Simulation summary

C-type yttrium oxide, Ge_Y, charge 0, spin 1/2, on the Y site with 6 O at a mean 2.28 Å, about C3 symmetry, nucleus: Y with 6 O at 2.18 to 2.36 Å, 4.22 Å from the atom with the most spin, mean of 3 alike
functional: HSE06
remark: this charge is never the stable one; the isotropic part lacks core polarization
⁸⁹Y HFC principal value (smallest in magnitude): -0.23 MHz
intermediate-magnitude principal value of the ⁸⁹Y hyperfine tensor: -0.28 MHz
largest-magnitude principal component of A(⁸⁹Y): -0.51 MHz